DFT results

According to r2SCAN+U, Mg7Mn2O9 (space group P-31m) has a net moment of 0.00 μB/atom.
At the r2SCAN meta-GGA level, tetragonal FeRhPtGa (space group I-4m2) shows a net moment of 1.01 μB/atom.
According to r2SCAN meta-GGA, Gd2AlGe6 (space group C2/m) has a net moment of 0.00 μB/atom.
According to r2SCAN+U, monoclinic Cs3NiCl5 (space group P2_1/m) has a net moment of 0.00 μB/atom.
At the r2SCAN meta-GGA level, tetragonal NaCu2SbS4 (space group I-42m) shows a net moment of 0.00 μB/atom.
According to r2SCAN meta-GGA, K2Mo3Se3 (space group P-6m2) has a net moment of 0.00 μB/atom.
According to r2SCAN meta-GGA, cubic tungsten (space group Im-3m) has a net moment of 0.00 μB/atom.
According to r2SCANh, rhombohedral SrCdSe2 (space group R-3m) has a net moment of 0.00 μB/atom.
According to r2SCAN+rVV10, monoclinic CsReBr4 (space group C2/c) has a net moment of 0.00 μB/atom.
At the r2SCAN meta-GGA level, monoclinic Mg2BN2Br (space group C2/m) shows a net moment of 0.00 μB/atom.
At the r2SCAN meta-GGA level, monoclinic CASN (space group Pc) shows a net moment of 0.00 μB/atom.
According to DFT (PBE), Fe2Co3 (space group Pnma) has a net moment of 2.12 μB/atom.
According to r2SCAN meta-GGA, monoclinic Rb3Fe2S4 (space group P2_1/m) has a net moment of 0.00 μB/atom.
At the r2SCAN meta-GGA level, hexagonal Ta2ZnC (space group P6_3/mmc) shows a net moment of 0.00 μB/atom.
At the r2SCAN+rVV10 level, monoclinic PbBi2O4Br2 (space group C2/c) shows a net moment of 0.00 μB/atom.
At the r2SCAN+rVV10 level, trigonal Sr3P2S8 (space group P-3m1) shows a net moment of 0.00 μB/atom.
According to r2SCAN+rVV10, trigonal CdThBr6 (space group P-31c) has a net moment of 0.00 μB/atom.
According to r2SCAN+rVV10, argutite (germanium dioxide) has a net moment of 0.00 μB/atom.
At the r2SCAN+rVV10 level, tetragonal Li2SrAs2 (space group P4/mmm) shows a net moment of 0.00 μB/atom.
At the r2SCAN+rVV10 level, hexagonal Ca2NI (space group P6_3/mmc) shows a net moment of 0.00 μB/atom.
At the r2SCAN meta-GGA level, rhombohedral HgGa4P4Se (space group R3m) shows a net moment of 0.00 μB/atom.
At the r2SCAN+rVV10 level, orthorhombic LaCuMgSeS2 (space group Cmcm) shows a net moment of 0.00 μB/atom.
At the r2SCAN+rVV10 level, KMn4BiAs2 (space group P4mm) shows a net moment of 0.00 μB/atom.
At the HSEsol level, rock-salt barium selenide (space group Fm-3m) shows a net moment of 0.00 μB/atom.
According to r2SCAN meta-GGA, orthorhombic Mg2FeH4 (space group Cmcm) has a net moment of 0.00 μB/atom.
According to r2SCAN meta-GGA, Co3PtN (space group P3m1) (remark: the magnetic order is undecided) has a net moment of 0.00 μB/atom.
At the r2SCAN meta-GGA level, orthorhombic CsNiMnF6 (space group Imma) shows a net moment of 0.00 μB/atom.
At the r2SCAN+rVV10 level, TlInSe2 (space group I-4m2) shows a net moment of 0.00 μB/atom.
At the rev-vdW-DF2 level, monoclinic CH3SI (space group P2_1) shows a net moment of 0.00 μB/atom.
According to HSEsol, GeAsSe (space group Pnna) has a net moment of 0.00 μB/atom.
At the r2SCAN+rVV10 level, hexagonal CsNaH2 (space group P6_3/mmc) shows a net moment of 0.00 μB/atom.
At the r2SCAN+U+rVV10 level, orthorhombic Mn4AsCl5 (space group Pmm2) shows a net moment of 0.00 μB/atom.